Q: What does DFT-r2SCAN give for an Al6YLa(11-20) slab (P-6m2) (16.1 Å film) (remark: doubtful: it includes the strain energy of another functional's geometry)?
A: The specific surface energy is 1.21 J m⁻².

Q: What does PBE+D4 give for the (11-20) surface of Al2PAs (P3m1) (7.8 Å film) (remark: doubtful: it includes the strain energy of another functional's geometry)?
A: The specific surface energy is 0.94 J m⁻².

Task: estimate the MACE-MPA-0 (machine-learned potential) result for the (111) surface of Fe3Ge (Pm-3m) (4.1 Å film).
Answer: specific surface energy 1.51 J m⁻²

Task: estimate the AM05 result for an AlIn2Sc2N5(010) slab (Imm2) (4.6 Å film) (remark: doubtful: it includes the strain energy of another functional's geometry).
Answer: specific surface energy 1.06 J m⁻²

Q: What does DFT-PBEsol give for the (100) surface of Lu4S5O (C2) (19.6 Å film)?
A: The specific surface energy is 0.69 J m⁻².

Task: estimate the PBE+D3(BJ) result for an Al5P4As(100) slab (I-4) (17.4 Å film) (remark: doubtful: it includes the strain energy of another functional's geometry).
Answer: specific surface energy 1.72 J m⁻²

Q: What does rev-vdW-DF2 give for a Pb2TeS(110) slab (P4/mmm) (9.4 Å film) (remark: doubtful: it includes the strain energy of another functional's geometry)?
A: The specific surface energy is 0.33 J m⁻².

Task: estimate the EAM (force field) result for a MoW(110) slab (Cmme) (7.7 Å film).
Answer: specific surface energy 2.77 J m⁻²

Task: estimate the DFT-PBE result for a PdTiGe(10-10) slab (P-62m) (13.2 Å film) (remark: doubtful: it includes the strain energy of another functional's geometry).
Answer: specific surface energy 1.50 J m⁻²

Q: What does DFT-r2SCAN give for a BiCuOTe(100) slab (P4/nmm) (4.0 Å film) (remark: doubtful: it includes the strain energy of another functional's geometry)?
A: The specific surface energy is 0.35 J m⁻².

Task: estimate the DFT-r2SCAN result for a B3NP2(100) slab (Imm2) (6.0 Å film).
Answer: specific surface energy 1.24 J m⁻²

Q: What does DFT-PBEsol give for the (001) surface of MoCrSi2 (P21) (9.4 Å film)?
A: The specific surface energy is 2.50 J m⁻².

Q: What does DFT-PBEsol give for a Be4Mg2P3N(010) slab (Cm) (7.0 Å film)?
A: The specific surface energy is 0.65 J m⁻².

Q: What does MACE-MPA-0 (machine-learned potential) give for a TaTi(010) slab (Cmmm) (13.9 Å film)?
A: The specific surface energy is 1.83 J m⁻².

Task: estimate the DFT (LDA) result for a NaSbSeTe(11-20) slab (R3m) (10.6 Å film) (remark: doubtful: it includes the strain energy of another functional's geometry).
Answer: specific surface energy 0.51 J m⁻²

Q: What does MACE-MPA-0 (machine-learned potential) give for a GaP(110) slab (9.6 Å film)?
A: The specific surface energy is 0.75 J m⁻².
Experimentally, the (110) surface of GaP (F-43m) has a surface energy of 0.94 J/m² ((110) face, fracture energy, fracture experiments).